[DFT (PBEsol)] Zn2Sn4CdBeTe8 (P-1) (remark: doubtful: the cell and its end members may not have kept one structure): energy relative to the composition-weighted average of CdSn2ZnTe4 and BeSn2ZnTe4 in their C2/m forms = 6.653 meV atom⁻¹